Simulation summary

Formula, Symmetry, Case, Method, Average nearest-neighbour interatomic distance [Å], Height difference between the highest and lowest nuclei in the film [Å], Closest atom–atom distance [Å]
Al2PAs, R3m, "(11-20) surface, 4.0 Å film", PBE, 2.348, 2.583, 2.302